formula; case; functional; remark; result
heavily doped SiGe (F-43m) with 1.56% substitution of Si by N ([N] = 3.7×10²⁰ cm⁻³); periodically doped ordered alloy, neutral impurities, r2SCAN cell parameters from before doping, excluding SOC; TASK on r2SCAN geometries; not checked against measurements; "doping-induced energy shift of the bottom level of the split CB edge manifold 0.014 eV; Bloch spectral weight of the lowest-lying level of the split CB edge 79 %; shift with doping of the next-to-lowest level of the split conduction band minimum (CBM) 0.122 eV; spectral weight of the second-lowest CBM-derived level 14 %"
heavily doped GaAs (F-43m) with 3.12% substitution of As by C ([C] = 6.9×10²⁰ cm⁻³); non-SOC calculation, ordered array of neutral impurities, host at its undoped r2SCAN lattice constants; TASK on r2SCAN geometries; not checked against measurements; "doping-induced energy shift of the bottom level of the split CB edge manifold -0.178 eV; Bloch spectral weight of the lowest-lying level of the split CB edge 80 %; shift with doping of the next-to-lowest level of the split conduction band minimum (CBM) 0.300 eV; spectral weight of the second-lowest CBM-derived level 17 %"
N-doped Ge (Fd-3m, 3.12 at.% substitutional N, 1.4×10²¹ cm⁻³); periodically doped with neutral impurities, r2SCAN cell parameters from before doping, excluding SOC, CB edge read at the L point; TASK on r2SCAN geometries; "not checked against measurements; the conduction band edge is ill-defined"; "doping-induced energy shift of the bottom level of the split CB edge manifold -1.074 eV; Bloch spectral weight of the lowest-lying level of the split CB edge 17 %; shift with doping of the next-to-lowest level of the split conduction band minimum (CBM) -0.130 eV; spectral weight of the second-lowest CBM-derived level 65 %; doping-induced shift of the third-lowest sublevel of the split conduction band edge 0.851 eV; spectral weight of the third-lowest level into which the conduction band edge splits 8 %"
heavily tellurium-doped 4H-SiC (P6_3mc) with 0.781% silicon-site substitution (3.8×10²⁰ cm⁻³); periodic neutral impurity centers of 3m symmetry, hexagonal site with a first shell of 4 C, pristine r2SCAN lattice vectors, non-SOC calculation; r2SCAN meta-GGA; "not checked against measurements; another form is close in energy, and other methods may prefer it"; "doping-induced energy shift of the bottom level of the split CB edge manifold -0.020 eV; Bloch spectral weight of the lowest-lying level of the split CB edge 66 %; shift with doping of the next-to-lowest level of the split conduction band minimum (CBM) 0.039 eV; spectral weight of the second-lowest CBM-derived level 24 %"
N-site-doped GaN (P63mc, [Te]/([Te]+[N]) = 6.25%, N_Te = 2.7×10²¹ cm⁻³); non-SOC calculation, ordered array of neutral impurities, host at its undoped r2SCAN lattice constants; HSE06 on r2SCAN geometries; "not checked against measurements; its carriers are neither clearly free nor bound; the conduction band edge is ill-defined"; "doping-induced energy shift of the bottom level of the split CB edge manifold -0.955 eV; Bloch spectral weight of the lowest-lying level of the split CB edge 50 %; shift with doping of the next-to-lowest level of the split conduction band minimum (CBM) 0.933 eV; spectral weight of the second-lowest CBM-derived level 36 %"
heavily tin-doped 4H-SiC (P6_3mc) with 0.781% carbon-site substitution (3.8×10²⁰ cm⁻³); periodic neutral impurity centers of 3m symmetry, hexagonal site with a first shell of 4 Si, pristine r2SCAN lattice vectors, non-SOC calculation; TASK on r2SCAN geometries; "not checked against measurements; another form is close in energy, and other methods may prefer it"; "doping-induced energy shift of the bottom level of the split CB edge manifold -0.125 eV; Bloch spectral weight of the lowest-lying level of the split CB edge 29 %; shift with doping of the next-to-lowest level of the split conduction band minimum (CBM) 0.017 eV; spectral weight of the second-lowest CBM-derived level 66 %"
heavily Te-doped 4H-SiC (P6_3mc) with 2.08% substitution on the Si sublattice (1.0×10²¹ cm⁻³); periodic neutral impurity centers of 3m symmetry, hexagonal site with a first shell of 4 C, pristine r2SCAN lattice vectors, non-SOC calculation; HSE06 on r2SCAN geometries; "not checked against measurements; another form is close in energy, and other methods may prefer it; the conduction band edge is ill-defined"; "doping-induced energy shift of the bottom level of the split CB edge manifold -1.413 eV; Bloch spectral weight of the lowest-lying level of the split CB edge 10 %; shift with doping of the next-to-lowest level of the split conduction band minimum (CBM) -0.053 eV; spectral weight of the second-lowest CBM-derived level 64 %; doping-induced shift of the third-lowest sublevel of the split conduction band edge 0.030 eV; spectral weight of the third-lowest level into which the conduction band edge splits 18 %"
monoclinic β-Ga2O3 (C2/m) with 8.33% of the Ga atoms replaced by Ta (3.2×10²¹ cm⁻³); periodic neutral impurity centers, 6 O in the first coordination shell, pristine r2SCAN lattice vectors, non-SOC calculation; HSE06 on r2SCAN geometries; "not checked against measurements; dopant states pin the Fermi level, so the carrier count is an estimate"; "energy change from undoped to doped crystal for the lowest majority-spin sublevel of the conduction band minimum -0.514 eV; spectral weight of the lowest-energy component of the split conduction band edge Ec for majority-spin electrons 28 %; energy change from undoped to doped crystal for the second-lowest majority-spin sublevel of the conduction band minimum 0.038 eV; spectral weight of the second-lowest level into which the conduction band edge splits (majority spin) 68 %"
zinc-blende SiC (3C, F-43m) with 3.12% Ge substitution on the C sublattice (1.5×10²¹ dopants/cm³); non-SOC calculation, ordered array of neutral impurities, host at its undoped r2SCAN lattice constants; r2SCAN meta-GGA; not checked against measurements; "doping-induced energy shift of the bottom level of the split CB edge manifold -0.204 eV; Bloch spectral weight of the lowest-lying level of the split CB edge 32 %; shift with doping of the next-to-lowest level of the split conduction band minimum (CBM) 0.068 eV; spectral weight of the second-lowest CBM-derived level 66 %"
heavily doped InP (F-43m) with 3.7% substitution of In by C ([C] = 7.3×10²⁰ cm⁻³); periodic array of neutral dopants, at the undoped r2SCAN+rVV10 lattice, site symmetry 3m, no spin-orbit coupling; TASK on r2SCAN geometries; "not checked against measurements; another form is close in energy, and other methods may prefer it; the conduction band edge is ill-defined"; "doping-induced shift of the lowest sublevel of the split Ec (minority spin, ↓) -0.715 eV; spectral weight carried by the lowest level split from the bottom of the conduction band, for minority spin 15 %; ΔE_CBM (doped − undoped, 2nd-lowest sublevel, minority spin) -0.368 eV; spectral weight of the second-lowest CBM-derived level (minority spin) 26 %; shift on doping of the third-lowest level into which the conduction band edge splits (minority spin) 0.306 eV; spectral weight of the third-lowest level into which the conduction band edge splits (minority spin) 51 %"
Ge (Fd-3m) doped with 1.56 at.% substitutional Sb (6.8×10²⁰ cm⁻³); periodically doped with neutral impurities, r2SCAN cell parameters from before doping, excluding SOC, CB edge read at the L point; LAK on r2SCAN geometries; not checked against measurements; "doping-induced energy shift of the bottom level of the split CB edge manifold -0.096 eV; Bloch spectral weight of the lowest-lying level of the split CB edge 24 %; shift with doping of the next-to-lowest level of the split conduction band minimum (CBM) -0.047 eV; spectral weight of the second-lowest CBM-derived level 75 %"
heavily In-doped 4H-SiC (P6_3mc) with 6.25% substitution on the Si sublattice (3.0×10²¹ cm⁻³); periodic neutral impurity centers of 3m symmetry, hexagonal site with a first shell of 4 C, pristine r2SCAN lattice vectors, non-SOC calculation; HSE06 on r2SCAN geometries; "not checked against measurements; another form is close in energy, and other methods may prefer it; its carriers are neither clearly free nor bound"; "doping-induced shift of the lowest sublevel of the split Ec (minority spin, ↓) -0.046 eV; spectral weight carried by the lowest level split from the bottom of the conduction band, for minority spin 22 %; ΔE_CBM (doped − undoped, 2nd-lowest sublevel, minority spin) 0.127 eV; spectral weight of the second-lowest CBM-derived level (minority spin) 30 %; shift on doping of the third-lowest level into which the conduction band edge splits (minority spin) 0.407 eV; spectral weight of the third-lowest level into which the conduction band edge splits (minority spin) 30 %"
F-43m phase of GaAs with N-for-As substitution at 6.25% of the As positions (doping level 1.4×10²¹ cm⁻³); non-SOC calculation, ordered array of neutral impurities, host at its undoped r2SCAN lattice constants; LAK on r2SCAN geometries; not checked against measurements; "doping-induced energy shift of the bottom level of the split CB edge manifold -0.816 eV; Bloch spectral weight of the lowest-lying level of the split CB edge 69 %; shift with doping of the next-to-lowest level of the split conduction band minimum (CBM) 0.823 eV; spectral weight of the second-lowest CBM-derived level 12 %; doping-induced shift of the third-lowest sublevel of the split conduction band edge 1.369 eV; spectral weight of the third-lowest level into which the conduction band edge splits 14 %"
heavily Bi-doped 4H-SiC (P6_3mc) with 6.25% substitution on the Si sublattice (3.0×10²¹ cm⁻³); r2SCAN cell dimensions of the dopant-free crystal, periodic neutral dopants, k site 4-fold coordinated by C, local point group 3m, spin-orbit effects excluded; TASK on r2SCAN geometries; "not checked against measurements; another form is close in energy, and other methods may prefer it; its carriers are neither clearly free nor bound; the conduction band edge is ill-defined"; "doping-induced energy shift of the bottom level of the split CB edge manifold -1.112 eV; Bloch spectral weight of the lowest-lying level of the split CB edge 11 %; shift with doping of the next-to-lowest level of the split conduction band minimum (CBM) -0.156 eV; spectral weight of the second-lowest CBM-derived level 63 %; doping-induced shift of the third-lowest sublevel of the split conduction band edge 0.020 eV; spectral weight of the third-lowest level into which the conduction band edge splits 15 %"
Ge (Fd-3m) doped with 1.56 at.% substitutional Tl (6.8×10²⁰ cm⁻³); periodically doped with neutral impurities, r2SCAN cell parameters from before doping, excluding SOC, CB edge read at the L point; HSE06 on r2SCAN geometries; not checked against measurements; "doping-induced energy shift of the bottom level of the split CB edge manifold 0.026 eV; Bloch spectral weight of the lowest-lying level of the split CB edge 73 %; shift with doping of the next-to-lowest level of the split conduction band minimum (CBM) 0.190 eV; spectral weight of the second-lowest CBM-derived level 16 %"
Ge (Fd-3m) doped with 1.56 at.% substitutional As (6.8×10²⁰ cm⁻³); periodically doped with neutral impurities, r2SCAN cell parameters from before doping, excluding SOC, CB edge read at the L point; HSE06 on r2SCAN geometries; not checked against measurements; "doping-induced energy shift of the bottom level of the split CB edge manifold -0.383 eV; Bloch spectral weight of the lowest-lying level of the split CB edge 15 %; shift with doping of the next-to-lowest level of the split conduction band minimum (CBM) -0.059 eV; spectral weight of the second-lowest CBM-derived level 83 %"
rhenium-doped 2H-MoS2 (P63/mmc) at a doping concentration of 2.3×10²¹ cm⁻³ (12.5% of Mo sites); layered bulk crystal, periodic neutral dopants, pristine r2SCAN+rVV10 cell, no SOC; TASK on r2SCAN+rVV10 geometries; not checked against measurements; "doping-induced energy shift of the bottom level of the split CB edge manifold -0.174 eV; Bloch spectral weight of the lowest-lying level of the split CB edge 43 %; shift with doping of the next-to-lowest level of the split conduction band minimum (CBM) -0.054 eV; spectral weight of the second-lowest CBM-derived level 48 %"
heavily Al-doped 4H-SiC (P6_3mc) with 6.25% substitution on the Si sublattice (3.0×10²¹ cm⁻³); periodic neutral impurity centers of 3m symmetry, hexagonal site with a first shell of 4 C, pristine r2SCAN lattice vectors, non-SOC calculation; LAK on r2SCAN geometries; "not checked against measurements; another form is close in energy, and other methods may prefer it"; "doping-induced energy shift of the bottom level of the split CB edge manifold 0.081 eV; Bloch spectral weight of the lowest-lying level of the split CB edge 79 %; shift with doping of the next-to-lowest level of the split conduction band minimum (CBM) 0.312 eV; spectral weight of the second-lowest CBM-derived level 15 %"
3C-SiC:Sn (F-43m, 1.56% of C sites, [Sn] = 7.6×10²⁰ cm⁻³); non-SOC calculation, ordered array of neutral impurities, host at its undoped r2SCAN lattice constants; HSE06 on r2SCAN geometries; not checked against measurements; "doping-induced energy shift of the bottom level of the split CB edge manifold -0.164 eV; Bloch spectral weight of the lowest-lying level of the split CB edge 32 %; shift with doping of the next-to-lowest level of the split conduction band minimum (CBM) 0.046 eV; spectral weight of the second-lowest CBM-derived level 66 %"
ZnO (P63mc) with Ge on 6.25% of the Zn sites (2.6×10²¹ cm⁻³); periodic array of neutral dopants, at the undoped r2SCAN lattice, no spin-orbit coupling; r2SCAN meta-GGA; "not checked against measurements; the conduction band edge is ill-defined"; "doping-induced energy shift of the bottom level of the split CB edge manifold -0.954 eV; Bloch spectral weight of the lowest-lying level of the split CB edge 52 %; shift with doping of the next-to-lowest level of the split conduction band minimum (CBM) 1.080 eV; spectral weight of the second-lowest CBM-derived level 39 %"
3C-SiC:Sb (F-43m, 1.56% of C sites, [Sb] = 7.6×10²⁰ cm⁻³); non-SOC calculation, ordered array of neutral impurities, host at its undoped r2SCAN lattice constants; LAK on r2SCAN geometries; not checked against measurements; "doping-induced energy shift of the bottom level of the split CB edge manifold -0.371 eV; Bloch spectral weight of the lowest-lying level of the split CB edge 31 %; shift with doping of the next-to-lowest level of the split conduction band minimum (CBM) 0.016 eV; spectral weight of the second-lowest CBM-derived level 66 %"
Ge (Fd-3m) doped with 0.781 at.% substitutional N (3.4×10²⁰ cm⁻³); periodically doped with neutral impurities, r2SCAN cell parameters from before doping, excluding SOC, CB edge read at the L point; r2SCAN meta-GGA; not checked against measurements; "doping-induced energy shift of the bottom level of the split CB edge manifold -0.032 eV; Bloch spectral weight of the lowest-lying level of the split CB edge 80 %; shift with doping of the next-to-lowest level of the split conduction band minimum (CBM) 0.233 eV; spectral weight of the second-lowest CBM-derived level 8 %"
zinc-blende SiC (3C, F-43m) with 3.12% Al substitution on the C sublattice (1.5×10²¹ dopants/cm³); non-SOC calculation, ordered array of neutral impurities, host at its undoped r2SCAN lattice constants; HSE06 on r2SCAN geometries; not checked against measurements; "doping-induced shift of the lowest sublevel of the split Ec (minority spin, ↓) -0.085 eV; spectral weight carried by the lowest level split from the bottom of the conduction band, for minority spin 30 %; ΔE_CBM (doped − undoped, 2nd-lowest sublevel, minority spin) 0.092 eV; spectral weight of the second-lowest CBM-derived level (minority spin) 66 %"
4H-SiC (P63mc) with Te on 6.25% of the C sites (3.0×10²¹ cm⁻³); periodic array of neutral dopants, site beside 4 Si (hexagonal), at the undoped r2SCAN lattice, site symmetry 3m, no spin-orbit coupling; r2SCAN meta-GGA; "not checked against measurements; another form is close in energy, and other methods may prefer it; the conduction band edge is ill-defined"; "doping-induced energy shift of the bottom level of the split CB edge manifold -2.842 eV; Bloch spectral weight of the lowest-lying level of the split CB edge 7 %; shift with doping of the next-to-lowest level of the split conduction band minimum (CBM) -0.474 eV; spectral weight of the second-lowest CBM-derived level 15 %; doping-induced shift of the third-lowest sublevel of the split conduction band edge -0.069 eV; spectral weight of the third-lowest level into which the conduction band edge splits 37 %"
3C-SiC (F-43m) with Al on 0.926% of the C sites (4.5×10²⁰ cm⁻³); periodic array of neutral dopants, at the undoped r2SCAN lattice, no spin-orbit coupling; TASK on r2SCAN geometries; not checked against measurements; "doping-induced shift of the lowest sublevel of the split Ec (minority spin, ↓) -0.021 eV; spectral weight carried by the lowest level split from the bottom of the conduction band, for minority spin 32 %; ΔE_CBM (doped − undoped, 2nd-lowest sublevel, minority spin) 0.028 eV; spectral weight of the second-lowest CBM-derived level (minority spin) 66 %"
zinc-blende SiC (3C, F-43m) with 3.7% N substitution on the Si sublattice (1.8×10²¹ dopants/cm³); non-SOC calculation, ordered array of charge-neutral dopants, undoped r2SCAN cell parameters, dopant point group 3m; HSE06 on r2SCAN geometries; not checked against measurements; "energy change from undoped to doped crystal for the lowest majority-spin sublevel of the conduction band minimum -1.140 eV; spectral weight of the lowest-energy component of the split conduction band edge Ec for majority-spin electrons 8 %; energy change from undoped to doped crystal for the second-lowest majority-spin sublevel of the conduction band minimum 0.198 eV; spectral weight of the second-lowest level into which the conduction band edge splits (majority spin) 88 %"
Ge (Fd-3m) with Te on 0.463% of the Ge sites (2.0×10²⁰ cm⁻³); periodic array of neutral dopants, at the undoped r2SCAN lattice, no spin-orbit coupling, conduction band edge taken at L; TASK on r2SCAN geometries; "not checked against measurements; its carriers are neither clearly free nor bound"; "energy change from undoped to doped crystal for the lowest majority-spin sublevel of the conduction band minimum -0.264 eV; spectral weight of the lowest-energy component of the split conduction band edge Ec for majority-spin electrons 17 %; energy change from undoped to doped crystal for the second-lowest majority-spin sublevel of the conduction band minimum -0.027 eV; spectral weight of the second-lowest level into which the conduction band edge splits (majority spin) 74 %; shift on doping of the third-lowest level into which the conduction band edge splits (majority spin) 0.330 eV; spectral weight of the third-lowest level into which the conduction band edge splits (majority spin) 7 %"
3C-SiC:Ge (F-43m, 1.56% of C sites, [Ge] = 7.6×10²⁰ cm⁻³); non-SOC calculation, ordered array of neutral impurities, host at its undoped r2SCAN lattice constants; TASK on r2SCAN geometries; not checked against measurements; "doping-induced energy shift of the bottom level of the split CB edge manifold -0.120 eV; Bloch spectral weight of the lowest-lying level of the split CB edge 33 %; shift with doping of the next-to-lowest level of the split conduction band minimum (CBM) 0.036 eV; spectral weight of the second-lowest CBM-derived level 66 %"
heavily doped GaAs (F-43m) with 3.12% substitution of As by N ([N] = 6.9×10²⁰ cm⁻³); non-SOC calculation, ordered array of neutral impurities, host at its undoped r2SCAN lattice constants; HSE06 on r2SCAN geometries; not checked against measurements; "doping-induced energy shift of the bottom level of the split CB edge manifold -0.570 eV; Bloch spectral weight of the lowest-lying level of the split CB edge 58 %; shift with doping of the next-to-lowest level of the split conduction band minimum (CBM) 0.293 eV; spectral weight of the second-lowest CBM-derived level 33 %"
heavily doped SiGe (F-43m) with 3.12% substitution of Si by Bi ([Bi] = 7.3×10²⁰ cm⁻³); periodically doped ordered alloy, neutral impurities, r2SCAN cell parameters from before doping, excluding SOC; LAK on r2SCAN geometries; not checked against measurements; "doping-induced energy shift of the bottom level of the split CB edge manifold -0.088 eV; Bloch spectral weight of the lowest-lying level of the split CB edge 80 %; shift with doping of the next-to-lowest level of the split conduction band minimum (CBM) 0.056 eV; spectral weight of the second-lowest CBM-derived level 13 %"
Ge (Fd-3m) doped with 1.56 at.% substitutional Te (6.8×10²⁰ cm⁻³); periodically doped with neutral impurities, r2SCAN cell parameters from before doping, excluding SOC, CB edge read at the L point; HSE06 on r2SCAN geometries; not checked against measurements; "doping-induced energy shift of the bottom level of the split CB edge manifold -0.492 eV; Bloch spectral weight of the lowest-lying level of the split CB edge 17 %; shift with doping of the next-to-lowest level of the split conduction band minimum (CBM) -0.088 eV; spectral weight of the second-lowest CBM-derived level 74 %"
Mo-doped In2O3 (Ia-3, 6.25% of In sites substituted, 1.9×10²¹ cm⁻³); charge-neutral periodic doping, site bonded to 6 oxygen atoms, cell fixed to the undoped r2SCAN lattice, dopant site symmetry -3, no spin-orbit interaction; TASK on r2SCAN geometries; "not checked against measurements; another form is close in energy, and other methods may prefer it; the conduction band edge is ill-defined"; "energy change from undoped to doped crystal for the lowest majority-spin sublevel of the conduction band minimum -0.223 eV; spectral weight of the lowest-energy component of the split conduction band edge Ec for majority-spin electrons 22 %; energy change from undoped to doped crystal for the second-lowest majority-spin sublevel of the conduction band minimum 0.209 eV; spectral weight of the second-lowest level into which the conduction band edge splits (majority spin) 76 %"